First-principles data

cluster of 4 antimony atoms on a silanized, (101)-oriented α-cristobalite SiO$_2$ substrate with 2.4 trimethylsilyloxy and 2.4 OH groups per square nanometre, lowest form found, unreacted with the surface | HSE06+D3(BJ)//r2SCAN+rVV10 (remark: the same calculation in r2SCAN+rVV10 missed its lab check; may include a change of the surface itself; includes a change of depth between the clusters) | energy required to break up into separate 2- and 2-atom clusters on the surface: 3.14 eV